1. TiIrPtAl (space group I-4m2, No. 119): r2SCAN (remark: metallic, and in good metals electrons carry most of the heat) bulk over shear modulus 2.24, longitudinal sound speed 5.32 km/s, transverse sound speed 2.81 km/s, mean sound speed 3.15 km/s, Debye temperature 384 K, minimum lattice thermal conductivity 1.0 W/(m K)
2. C14H22Cl4N4 (space group P-1, No. 2): r2SCAN+rVV10 bulk over shear modulus 3.04, longitudinal sound speed 4.01 km/s, transverse sound speed 1.92 km/s, mean sound speed 2.16 km/s, Debye temperature 298 K, minimum lattice thermal conductivity 0.94 W/(m K)
3. CeIr2B2 (space group Fddd, No. 70): r2SCAN (remark: metallic, and in good metals electrons carry most of the heat) bulk over shear modulus 3.38, longitudinal sound speed 4.74 km/s, transverse sound speed 2.18 km/s, mean sound speed 2.46 km/s, Debye temperature 297 K, minimum lattice thermal conductivity 0.83 W/(m K)
4. NaTl-type LiZn (space group Fd-3m, No. 227): r2SCAN (remark: metallic, and in good metals electrons carry most of the heat) bulk over shear modulus 1.61, longitudinal sound speed 4.53 km/s, transverse sound speed 2.64 km/s, mean sound speed 2.93 km/s, Debye temperature 361 K, minimum lattice thermal conductivity 0.93 W/(m K)
5. TiCoRhZn (space group F-43m): r2SCAN (remark: metallic, and in good metals electrons carry most of the heat) bulk over shear modulus 2.30, longitudinal sound speed 5.72 km/s, transverse sound speed 3.00 km/s, mean sound speed 3.36 km/s, Debye temperature 425 K, minimum lattice thermal conductivity 1.2 W/(m K)
6. NiPuF6 (space group R-3): r2SCAN+U bulk over shear modulus 1.12, longitudinal sound speed 2.86 km/s, transverse sound speed 1.83 km/s, mean sound speed 2.01 km/s, Debye temperature 245 K, minimum lattice thermal conductivity 0.61 W/(m K)
7. Ir2Al9 (space group P21/c, No. 14): r2SCAN (remark: metallic, and in good metals electrons carry most of the heat) bulk over shear modulus 1.52, longitudinal sound speed 6.29 km/s, transverse sound speed 3.72 km/s, mean sound speed 4.12 km/s, Debye temperature 486 K, minimum lattice thermal conductivity 1.2 W/(m K)
8. AgTi4S8 (space group C2/m, No. 12): r2SCAN (remark: metallic, and in good metals electrons carry most of the heat) bulk over shear modulus 1.87, longitudinal sound speed 4.73 km/s, transverse sound speed 2.64 km/s, mean sound speed 2.94 km/s, Debye temperature 323 K, minimum lattice thermal conductivity 0.76 W/(m K)
9. Sr2AgAuAs2 (space group P-6m2, No. 187): r2SCAN+rVV10 (remark: metallic, and in good metals electrons carry most of the heat) bulk over shear modulus 1.66, longitudinal sound speed 3.96 km/s, transverse sound speed 2.29 km/s, mean sound speed 2.54 km/s, Debye temperature 261 K, minimum lattice thermal conductivity 0.56 W/(m K)
10. MoIr5Ga4 (space group P4/mmm, No. 123): r2SCAN (remark: metallic, and in good metals electrons carry most of the heat) bulk over shear modulus 2.65, longitudinal sound speed 4.99 km/s, transverse sound speed 2.50 km/s, mean sound speed 2.80 km/s, Debye temperature 346 K, minimum lattice thermal conductivity 0.95 W/(m K)
11. C10H18O3 (space group P-1, No. 2): r2SCAN+rVV10 bulk over shear modulus 2.64, longitudinal sound speed 3.81 km/s, transverse sound speed 1.91 km/s, mean sound speed 2.14 km/s, Debye temperature 324 K, minimum lattice thermal conductivity 1.1 W/(m K)
12. Ag2ZnSnTe4 (space group I-42m, No. 121): r2SCAN+rVV10 bulk over shear modulus 3.18, longitudinal sound speed 3.32 km/s, transverse sound speed 1.56 km/s, mean sound speed 1.76 km/s, Debye temperature 166 K, minimum lattice thermal conductivity 0.36 W/(m K)